Relaxed structures from a DFT study of the gas-phase abstraction Pt(CH3)3Cp + F → Pt(CH2)(CH3)2Cp + HF

They can include metastable forms and fragments. Learned potentials proposed many of the starting structures.

The products' complex (8 C, 1 F, 14 H and 1 Pt atoms, doublet), relaxed in ωB97X-D3(BJ):
24
pbc="F F F"
Pt -0.025 0.216 -0.013
C -0.313 2.251 0.054
H 0.151 2.636 0.975
H -1.377 2.523 0.055
H 0.17 2.713 -0.82
C -1.377 0.178 1.535
H -1.656 -0.866 1.737
H -2.284 0.749 1.297
H -0.909 0.616 2.43
C -1.573 0.149 -1.241
H -1.859 -1.683 -0.805
H -2.528 0.628 -0.992
H -1.388 -0.011 -2.312
C 1.92 -0.218 -1.2
H 2.153 0.238 -2.161
C 1.239 -1.46 -0.993
H 0.808 -2.094 -1.767
C 1.172 -1.713 0.404
H 0.702 -2.577 0.87
C 1.832 -0.625 1.078
H 1.968 -0.526 2.154
C 2.295 0.282 0.089
H 2.825 1.215 0.279
F -1.946 -2.622 -0.654

The reactants' complex (8 C, 1 F, 14 H and 1 Pt atoms, doublet), relaxed in ωB97X-D3(BJ):
24
pbc="F F F"
Pt 0.873 -0.266 -0.384
C 0.577 -0.059 1.617
H 1.309 0.61 2.096
H 0.671 -1.054 2.092
H -0.432 0.325 1.839
C 0.782 1.744 -0.467
H 0.843 1.977 -1.54
H -0.173 2.075 -0.038
H 1.614 2.207 0.077
C 2.854 -0.071 -0.114
H 3.203 -1.092 0.128
H 3.145 0.611 0.697
H 3.294 0.241 -1.072
C -2.73 -0.376 0.66
H -3.4 -0.129 1.483
C -2.404 0.452 -0.414
H -2.79 1.457 -0.597
C -1.437 -0.244 -1.277
H -1.112 0.068 -2.269
C -1.184 -1.477 -0.699
H -0.672 -2.311 -1.186
C -2.006 -1.569 0.516
H -2.023 -2.422 1.197
F 1.199 -0.696 -2.345
